At the DFT-r2SCAN level, rhombohedral AlBNAs (R3m) (remark: doubtful: it includes the strain energy of another functional's geometry) shows a formation energy from the elements of -0.7 eV per atom. At the MACE-MPA-0 (machine-learned potential) level, tetragonal AlSi$_{2}$NbO$_{8}$ (I$\bar{4}$m2) shows a formation energy from the elements of -2.8 eV per atom. According to MACE-MPA-0 (machine-learned potential), orthorhombic AuInH$_{4}$ (Cmmm) (remark: doubtful: it includes the strain energy of another functional's geometry) has a formation energy from the elements of 0.3 eV per atom. At the PET-OMAD-S (machine-learned potential) level, In3AlSb4 (Cm) (Cm order with 42% unlike pairs) shows a formation energy from the elements of -0.1 eV per atom. At the DFT-PBEsol level, cubic Rb$_{2}$MoO$_{4}$ (Fd$\bar{3}$m) shows a formation energy from the elements of -2.1 eV per atom. As measured, Rb2MoO4 (C2/m) has a formation enthalpy of -1493.7 kJ/mol. According to MACE-MPA-0 (machine-learned potential), TaGeSi (Fdd2) has a formation energy from the elements of -0.3 eV per atom. At the SevenNet-l3i5 (machine-learned potential) level, rhombohedral AgNO$_{3}$ (R$\bar{3}$c) shows a formation energy from the elements of -0.3 eV per atom. In experiments on AgNO3 (Pbca), the formation enthalpy is -124.4 kJ/mol (298 K). At the DFT-r2SCAN level, monoclinic Co$_{2}$Ni$_{2}$GeSi$_{3}$ (Pm) (remark: doubtful: it includes the strain energy of another functional's geometry) shows a formation energy from the elements of -0.4 eV per atom. According to MS2, orthorhombic HfMoTi$_{2}$O$_{8}$ (Cmm2) (remark: doubtful: it includes the strain energy of another functional's geometry) has a formation energy from the elements of -3.0 eV per atom. According to SCAN, GeBiSb3Te7 (P3m1) (remark: doubtful: it includes the strain energy of another functional's geometry) has a formation energy from the elements of -0.1 eV per atom. At the PET-OMat-S (machine-learned potential) level, Hf4SiN3 (P63/mmc) shows a formation energy from the elements of -1.5 eV per atom. According to rev-vdW-DF2, Sc4C2Ge (R3m) has a formation energy from the elements of -0.3 eV per atom.